First-principles data

With PBEsol + Landauer transport, we obtain for Al at the symmetric tilt GB in hcp Ru with boundary plane (10-13) and tilt axis [1-210] (taking the place of ruthenium atoms, 4.5 solute atoms per square nanometre) (remark: the same calculation in r2SCAN missed its lab check on pure metals' clean boundaries; may not be converged) a specific resistance added to the clean boundary's of 0.325 fΩ m², a specific resistance of 0.645 fΩ m², a mean electron reflection probability of 53.0 % and a Landauer conductance per area of 0.8227 ×10¹⁵ S/m².

Calculations on F at the Σ5 (310)[001] symmetric tilt grain boundary in fcc Cu (taking the place of copper atoms, 1.24 solute atoms per square nanometre) with r2SCAN + Landauer transport (remark: this method missed its lab check on pure metals' clean boundaries) yield a specific resistance added to the clean boundary's of 0.107 fΩ m², a specific resistance of 0.260 fΩ m², a mean electron reflection probability of 22.9 % and a Landauer conductance per area of 0.8812 ×10¹⁵ S/m².

Calculations on C at the Σ5 (001) twist grain boundary in bcc Mo (interstitial, 2.01 solute atoms per nm²) with r2SCAN + Landauer transport (remark: this method missed its lab check on pure metals' clean boundaries; may not be converged) yield a specific resistance added to the clean boundary's of 0.2 fΩ m², a specific resistance of 1.32 fΩ m², a mean electron reflection probability of 62.0 % and a Landauer conductance per area of 0.4699 ×10¹⁵ S/m².

With r2SCAN + Landauer transport, we obtain for Zn substituting for Ni at the Σ3 (112)[1-10] symmetric tilt grain boundary in CsCl-type NiAl (4.98 solute atoms per nm²) (remark: this method missed its lab check on pure metals' clean boundaries; may not be converged) a specific resistance added to the clean boundary's of 0.096 fΩ m², a specific resistance of 0.387 fΩ m², a mean electron reflection probability of 28.9 % and a Landauer conductance per area of 0.7458 ×10¹⁵ S/m².

With PBEsol + Landauer transport, we obtain for phosphorus replacing aluminum at a Σ9 (221)/[1-10] symmetrical tilt grain boundary in RuAl with the CsCl structure (1.25 solutes per nm² of boundary) (remark: the same calculation in r2SCAN missed its lab check on pure metals' clean boundaries; may not be converged) a specific resistance added to the clean boundary's of -0.004 fΩ m², a specific resistance of 0.815 fΩ m², a mean electron reflection probability of 52.9 % and a Landauer conductance per area of 0.6490 ×10¹⁵ S/m².

With LAK + Landauer transport, we obtain for P at the Σ11 (113) symmetric tilt boundary about [1-10] in fcc Ir (taking the place of iridium atoms, 1.17 solute atoms per square nanometre) (remark: the same calculation in r2SCAN missed its lab check on pure metals' clean boundaries; may not be converged) a specific resistance added to the clean boundary's of 0.078 fΩ m², a specific resistance of 0.376 fΩ m², a mean electron reflection probability of 43.0 % and a Landauer conductance per area of 1.142 ×10¹⁵ S/m².